DFT results

Sc₅Te₂ in Cmcm, #63 | r2SCAN meta-GGA | shear modulus: 32.7 GPa | Young's modulus: 85.0 GPa | Poisson ratio: 0.30 | density: 4.94 g/cm³ | hydrostatic bulk modulus: 69.6 GPa | universal anisotropy index: 1.6